PBEsol+SOC predicts that the scandium iron selenide Sc3FeSe6 in R-3 has a magnetic moment of 0.4 Bohr magnetons per atom.
HSE12s predicts that the Rh-Pd compound RhPd3 in Pmmn has a computed electronic band gap of 0.0 eV.
DFT-PBEsol gives the barium iridium copper oxide Ba2IrCuO6 in Fm-3m a N(E) within ~0.2 eV of EF of 1.213 states/eV per atom.
PBEsol+D3(BJ) predicts that Bi2Se3 (bismuth selenide) in P31c ((10-10) in-plane biaxial strain of -1%) has an electron band mass of 0.24 m₀. As measured, unstrained Bi2Se3 (R-3m) has an electron mass of 0.16 m_e (density-of-states, from transport, extrapolated to band edge).
DFT-PBEsol predicts that the Ti-Nb compound TiNb in Pmm2 has a volume of 17 Å^3/atom.
MEAM (force field) gives the Ti-Ni compound TiNi2 in Immm (remark: doubtful: it relaxed to a cell whose proportions differ from the given one's by over 8%) a bulk modulus of 137 GPa.
v2-sregTM gives Ge3Si6C5 in R3m (P = 1 GPa) a N(E) within ~0.4 eV of EF of 0.295 states/eV per atom.
PET-OMAD-S (machine-learned potential) gives Al2STe2 in Imm2 a volume of 28 Å^3/atom.
DFT-r2SCAN gives MoCo4Al5 in P4/mmm (remark: doubtful: the cells may be in different spin or electronic states, so their differences needn't come from the stated change) a N(E) within ~0.2 eV of EF of 0.558 states/eV per atom.
TASK gives the barium cobalt fluoride BaCoF6 in R-3m a largest atomic spin magnetic moment of 3.545 Bohr magnetons.
r2SCAN+rVV10 predicts that Sn2ZnCdTe4 in P3m1 (+2% biaxial strain in the (0001) plane) has a relative change in the (0001) interplanar spacing of -1.167 %.
AM05 predicts that the Fe-Zn-Ga compound Fe2ZnGa in I4/mmm has a magnetic moment of 0.0 Bohr magnetons per atom.
r2SCAN+rVV10 predicts that TlH2N in P21/m (+1.5% biaxial strain in the (001) plane, other dimensions held) (remark: doubtful: a control may not isolate what it is meant to, or may not be quite as described) has a harmonic mean of the directional hole effective masses of 0.811 m₀, an elastic strain energy of 0.362 meV atom⁻¹ and a mean in-plane stress (negative in compression) of 0.631 GPa.
OFR2 gives the Ta-Co-Cu-Al compound Ta4CoCu3Al4 in Amm2 (P = 10 GPa) a N(E) within ~0.4 eV of EF of 0.696 states/eV per atom.
DFT-r2SCAN gives Sn3SeTe2 in I4/mmm (P = 2 GPa) a volume of 29 Å^3/atom.
EAM (force field) gives the Ti-Ag-Al compound TiAg2Al in P4/mmm (with the lattice vectors of TiCu2Al) (remark: doubtful: it relaxed to a cell whose proportions differ from the given one's by over 8%) a lowest q = 0 optical phonon frequency ν_opt (minus sign if imaginary) of 118.5 cm⁻¹.
DFT-r2SCAN gives the barium lanthanum oxide BaLa2O4 in Cmcm a volume of 18 Å^3/atom.
DFT (LDA) predicts that C5H5NO3 in P-1 (remark: doubtful: it includes the strain energy of another functional's geometry) has a formation energy from the elements of -0.5 eV atom⁻¹.
DFT-PBEsol gives Sn6S2PoTe3 in C2/m (under uniaxial strain of +0.75% in the [010] direction) an elastic strain energy of 0.203 meV atom⁻¹ and a uniaxial stress (tension positive) of 0.308 GPa.
DFT-r2SCAN predicts that the copper tin antimonide CuSn2Sb3 in Cm ((001) in-plane biaxial strain of +0.5%) has a cell parameter a of 7.775 Å, a cell length b of 13.49 Å, a unit-cell parameter c of 7.729 Å, a density ρ of 5.797 g/cm^3, a mean nearest-neighbour (NN) spacing of 2.676 Å and a shortest Cu–X distance (X in the first shell) of 2.541 Å.
DFT-r2SCAN predicts that InAlB2As4 in I-42m has a C13 of 59.16 GPa, a C33 of 182.6 GPa, a C44 of 69.55 GPa, a Poisson's ratio (Voigt–Reuss–Hill average) of 0.232, a Vickers hardness (empirical model) of 8.890 GPa and an aggregate compressional wave velocity VP of 5.804 km s⁻¹.
rMGGAC predicts that AlAsSiS in P3m1 ((0001) in-plane biaxial strain of +0.5%) has a harmonic mean of the directional hole effective masses of 0.620 m₀ and an optical transition energy (median) of 5.676 eV.
AM05 gives the Cr-Os-Co-Al compound CrOsCo4Al2 in R-3m a magnetic moment of 0.9 Bohr magnetons per atom.
PET-OMat-S (machine-learned potential) predicts that D022 trinickel aluminide has a Hill-averaged shear modulus GH of 73.36 GPa, a Young's modulus (Voigt–Reuss–Hill average) of 193.9 GPa, a C11 of 251.4 GPa, a C12 of 127.2 GPa, a C13 of 165.3 GPa and a C33 of 213.3 GPa. Measurements on Ni3Al (L1_2, Pm-3m) find a shear modulus of 77.3 GPa and a Young's modulus of 200 GPa (298 K).